Calculated properties

PET-MAD-S 1.6 (machine-learned potential) run on cubic AgLaMgNa (F-43m) finished: ΔH_f = -0.01 eV atom⁻¹
rMS-RPBEl run on rhombohedral BiK2CsF6 (R3) (remark: doubtful) finished: orientationally averaged effective hole mass (harmonic average) = 5.048 m_e
HSE06 run on Cs2SrSn2SeS3 (Cm) finished: average volume per atom = 33.7 Å³/atom
r2SCAN run on AgSc3As2Se2 (P-4m2), on the lattice of AgAl3As2Se2 finished: mean distance to the closest neighbouring atom = 2.484 Å, Sc-site bond length averaged over the 4 nearest neighbours = 2.493 Å